Simulation summary

formula & system & functional & remark & formation energy (charge 0) [eV] & formation energy (charge -1) [eV] \\
\hline
interstitial H near the interface of Al2O3 on 4H-SiC(0001) & 2.5 Å into the 4H-SiC from interface 1, the Si face, (0001), of 4H-SiC against Al2O3, bonded to 1 C + 1 Si at charge +1, bonded to 3 Si at charge -1, Fermi level at the VBM of 4H-SiC, against H2 molecules & r²SCAN & one site in one model; not checked against measurements & 2.98 & 3.87 \\